According to r2SCAN+rVV10, the band of the umbrella of CH3 bonded to N (mixed with the antisymmetric deformation of CH3 bonded to N; 6 modes per cell) at the reacting site after the step Zr-O-H* + Hf(NMe2)4 → Zr-O-Hf(NMe2)3* + HNMe2 (earlier: ZrCl4 binds at O-H and loses Cl as HCl, then H2O replaces the grafted group's Cl with OH, releasing HCl (three times)) on (101)-oriented alpha-cristobalite SiO₂ with 4.9 Q3 Si-OH surface sites per nm² (simulation cell of 1.6 nm²) (remark: not checked against measurements; the product may have lower forms) has an infrared intensity per cell for polarization perpendicular to the surface of 4.2 km/mol.